Q: What does PBE0-D3(BJ)//ωB97X-D3(BJ) give for the vapor-phase conversion of MoBr4 and BCl3 into MoBr3Cl and BBrCl2 by exchange of ligands (remark: not checked against measurements)?
A: The ΔH of reaction at 298 K is 19.0 kJ/mol.

Q: What does ωB97M-V//ωB97X-D3(BJ) give for the homogeneous gas reaction ReCl5 + CH3 → ReCl4 + CH3Cl (abstraction route) (remark: this method missed its lab check on transition metals' reaction enthalpies; strong spin-orbit coupling is left out)?
A: The ΔH of reaction at 298 K is -106.5 kJ/mol, the Gibbs free energy of the products relative to the reactants at 100 °C and 1 bar is -114.5 kJ/mol, the Gibbs free energy of the products relative to the reactants at 200 °C and 1 bar is -115.5 kJ/mol, the Gibbs free energy of the products relative to the reactants at 300 °C and 1 bar is -116.0 kJ/mol and the Gibbs free energy of the products relative to the reactants at 400 °C and 1 bar is -116.3 kJ/mol.

Q: What does CCSD(T)//ωB97X-D3(BJ) give for the gas-phase insertion reaction of SiHCl with NbF5 giving Nb(SiHClF)F4 (remark: the same calculation in ωB97M-V missed its lab check on transition metals' reaction enthalpies)?
A: The ΔH of reaction at 298 K is -161.2 kJ/mol.

Task: estimate the PW6B95-D3(BJ)//ωB97X-D3(BJ) result for the gas-phase protolysis WO2Cl2 + CH3CH2OH → WO2(CH3CH2O)Cl + HCl (remark: the same calculation in ωB97M-V missed its lab check on transition metals' reaction enthalpies).
Answer: ΔH of reaction at 298 K -3.6 kJ/mol

Task: estimate the CCSD(T)//ωB97X-D3(BJ) result for the vapor-phase conversion of MoBr4 and SiH(CH3)3 into MoHBr3 and SiBr(CH3)3 by exchange of ligands (remark: not checked against measurements).
Answer: ΔH of reaction at 298 K 7.0 kJ/mol

Q: What does PW6B95-D3(BJ)//ωB97X-D3(BJ) give for the gas-phase reaction Ru(C2H5)Cp(CO)2 + Si(OH)3(Si(OH)3) → Ru(Si(OH)3)Cp(CO)2 + Si(OH)3(CH2CH3) (second reactant: a molecular model of an oxygen vacancy, which is an Si-Si bond; surface modeled: silica) (remark: not checked against measurements)?
A: The ΔH of reaction at 298 K is -149.3 kJ/mol.

Q: What does ωB97M-V//ωB97X-D3(BJ) give for the gas-phase abstraction MoO2(acac)2 + CH3 → MoO2(CH3C(O)CHC(CH2)O)(acac) + CH4 (acac: acetylacetonate) (remark: this method missed its lab check on transition metals' reaction enthalpies)?
A: The ΔH of reaction at 298 K is -50.2 kJ/mol, the Gibbs free energy of the products relative to the reactants at 100 °C and 1 bar is -49.0 kJ/mol, the Gibbs free energy of the products relative to the reactants at 200 °C and 1 bar is -48.5 kJ/mol, the Gibbs free energy of the products relative to the reactants at 300 °C and 1 bar is -47.9 kJ/mol and the Gibbs free energy of the products relative to the reactants at 400 °C and 1 bar is -47.2 kJ/mol.

Task: estimate the CCSD(T)//ωB97X-D3(BJ) result for the vapor-phase conversion of WH2F4 and BH3 into WH3F3 and BH2F by exchange of ligands (remark: not checked against measurements).
Answer: ΔH of reaction at 298 K -71.4 kJ/mol